DFT results

crystal	theory	shortest film–substrate distance [angstrom]	interface dipole Δ [eV]
ZnSiN2(010) with an Al(100) overlayer	r2SCAN+rVV10	1.90	0.192
I4/mcm Ta2Si(101) on P63mc AlN(10-10)	r2SCAN+rVV10	1.86	0.235